| Crystal | Symmetry | Functional | Result |
|---|---|---|---|
| MgIBr | #98 | r2SCAN meta-GGA | calculated density 2.93 g/cc; signed distance to the hull of all other phases (positive above) 102 meV per atom; E_coh per atom 2.80 eV per atom |
| BaKAs | #129 | r2SCAN+rVV10 | calculated density 4.04 g/cc; signed distance to the hull of all other phases (positive above) 51 meV per atom; E_coh per atom 3.03 eV per atom |
| Ni4MnLu | #216 | r2SCAN meta-GGA | calculated density 9.75 g/cc; signed distance to the hull of all other phases (positive above) 5 meV per atom; E_coh per atom 4.72 eV per atom; D(EF) 0.82 per eV per atom |
| Al3Co5O12 | #7 | r2SCAN+U | calculated density 5.54 g/cc; signed distance to the hull of all other phases (positive above) 30 meV per atom |